Computed values

Within r2SCAN ΔSCF on r2SCAN+rVV10 geometries, a surface Ru atom (bonded to H and 9 Ru; level with the adsorbate-free surface's top heavy atom; one of 2 alike) beside the adsorbed product of the step Cu(acac)2 → Cu(acac)* + acac* on clean (0001) surface of ruthenium (coverage 0.99 per nm²) (remark: its lab check passed, but had no case like this; the product may have lower forms) is found to have a binding energy of the Ru 3d5/2 photoemission line (zero at the Fermi level, calibrated using one measured line) of 279.65 eV, a Ru 3d5/2 core-level shift with respect to the substrate line of -0.35 eV, an initial-state component of the Ru 3d5/2 binding energy shift with respect to the substrate line of -0.29 eV and a Ru 3d5/2 core-level shift from the substrate line (final-state part only) of -0.06 eV.